Cd$_{2}$HgF$_{6}$ (space group #71)
functional: PBEsol
mean atomic volume: 13.5 Å³/atom

WSSe, two-dimensional structure
functional: MS2
remark: doubtful
E$_{vac}$ − E$_{CBM}$: 3.52 eV

Y$_{3}$Au$_{2}$ (space group #127), (100) face, 8.0 Å film
functional: PW91
remark: doubtful: it includes the strain energy of another functional's geometry
surface formation energy: 1.16 J m-2

MnSeO$_{3}$ (space group #62), (100) face, 12.0 Å film
functional: HSE06
remark: not the ground state
calculated bandgap energy: 3.72 eV

lautite (CuAsS), (010) face, 5.6 Å film
functional: rSCAN
remark: doubtful: it includes the strain energy of another functional's geometry
surface formation energy: 0.52 J m-2

GaIn$_{3}$As$_{4}$ (space group #160), (11$\bar{2}$0) face, 6.5 Å film
functional: HSE06+D3(BJ)-ATM
ionization energy: 5.31 eV

BaSrTi$_{2}$O$_{6}$ (space group #225)
functional: r2SCAN
remark: doubtful: it includes the strain energy of another functional's geometry
mixing enthalpy with respect to Pm$\bar{3}$m SrTiO$_{3}$ and Pm$\bar{3}$m BaTiO$_{3}$: 7.608 meV atom⁻¹

CoAuIn$_{4}$ (space group #166), (11$\bar{2}$0) face, 9.1 Å film
functional: PBE
average distance from each atom to its closest neighbor: 2.654 Å
z$_{max}$ − z$_{min}$ of the slab's atomic positions: 7.110 Å
shortest interatomic distance: 2.599 Å